Computed values

| Crystal | System | Theory | Remark | Binding energy Eb of the gallium 2p3/2 level with respect to the vacuum level of the surface without adsorbates (calibrated to one measured line) [eV] |
|---|---|---|---|---|
| hydroxylated β-Ga2O3(010), with 5.8 terminal OH and 5.8 bridging OH per nm² | surface Ga atom (bonded to 5 O, and to O of the adsorbate; 1.8 Å below the adsorbate-free surface's top heavy atom) beside the adsorbed product of the step O-GaMe2* + N2O → O-GaMe(OMe)* + N2 (earlier: GaMe3 binds at O-H and loses Me as CH4), coverage 0.73 per nm² | r2SCAN ΔSCF on r2SCAN+rVV10 geometries | its lab check passed, but had no case like this; its calibration, in a metal, may not carry over; the product may have lower forms | 1122.34 |
| clean GaN(10-10) | surface Ga atom (bonded to 3 N, and to Cl of the adsorbate; 0.1 Å below the adsorbate-free surface's top heavy atom; one of 2 alike) beside reacted Si2Cl6 (split into Cl4Si2 (on Ga and N) and 2 × Cl (on Ga)), coverage 1.01 per nm² | PBEsol ΔSCF on r2SCAN+rVV10 geometries | its lab check passed, but had no case like this; its calibration, in a metal, may not carry over; other products may be lower | 1122.62 |